r²SCAN predicts that GaCdY in P-6m2 has a formation energy from the elements of -0.5 eV atom⁻¹.

GGA-PBEsol gives Tc2MoZr in Fm-3m (wavelength: 633, thickness: 10) a chroma of 2, a planar-surface αs of 33 %, a luminous transmittance in daylight (10 nm film) of 8 %, a bandwidth of hyperbolic dispersion of 0.00 eV, a variation of reflectance R with polarisation at 633 nm of 0 points and a spectrally averaged (400–700 nm) volume-normalised absorption of a small nanosphere in water of 7.4 μm² per μm³.

r²SCAN with independent particles and HSE06's gap, where absorption reaches 1 per μm predicts that Zn4P2Se in I-4m2 (gap: HSE06, wavelength: 589, thickness: 500) has a threshold energy hν for an absorption coefficient of 1 per micron of 1.39 eV.

DFT-LDA gives Al2Gd2SrO7 in I4/mmm an attenuation length at a wavelength of 30.4 nm from time-dependent DFT of 14.8 nm, an attenuation length at a wavelength of 58.4 nm from time-dependent DFT of 8.6 nm, a 30.4 nm reflectivity calculated with time-dependent DFT of 2.3 % and a 58.4 nm reflectivity calculated with time-dependent DFT of 6.9 %.

r²SCAN predicts that HfPb2O4 in P2_1/c has a total magnetic moment per atom of 0.0 Bohr magnetons per atom.

isotropic Eliashberg theory in PBEsol predicts that SnLa3C in Pm-3m has a superconducting transition temperature from isotropic Eliashberg theory of 5.6 K.

HSE gives Be3ZnSe4 in I-42m a calculated band gap of 3.5 eV.

r²SCAN gives hexagonal WC a total magnetic moment per atom of 0.0 Bohr magnetons per atom.

r²SCAN predicts that hexagonal HgO has a density of 10.71 g/cc, a ΔE vs. competing phases of -386 meV/atom and a crystal binding energy relative to isolated atoms of 2.05 eV atom⁻¹. In experiments on it, the density is 11.14 g/cm³ (trigonal). In experiments on HgO (Pnma), the cohesive energy is 400 kJ/mol (heats of formation).

derived from harmonic phonons (r²SCAN+U, with PBEsol+U's Born charges) gives Mn2Li5O2F5 in I4/mmm a r2SCAN+U lattice heat capacity per unit volume at 298 K in the harmonic approximation of 3.75 MJ/(m³·K).

a learned potential, which relaxed it where DFT didn't gives LuRhZn4 in P-6m2 a MLIP-relaxed volume of 16.28 Å³/atom, a ML-potential formation energy at its own relaxed geometry of -0.433 eV atom⁻¹ and an energy relative to competing phases after MLIP-only relaxation of 56 meV/atom.

r²SCAN predicts that Ta2H7SiAs3O18 in P1 has a total magnetic moment per atom of 0.0 Bohr magnetons per atom.